Computed values

r²SCAN+rVV10 with dielectric-dependent hybrid r²SCAN band edges run on F-43m CuBr(110) on I-42d CuInS2(110) (remark: this method missed its lab check) finished: valence-band edge of CuBr above that of CuInS2 = -0.86 eV, conduction-band edge of CuBr above that of CuInS2 = 0.66 eV
r2SCAN run on Pt in place of Ti at the interface of Ti5Si3(10-11) on Si(001), 1.69×10¹⁴ per cm² (remark: another sort of site lies lower; a nearly equal site gives another shift; an idealized interface; this method failed its lab check) finished: electron Schottky barrier height = 0.40 eV, p-type Schottky barrier height = 0.38 eV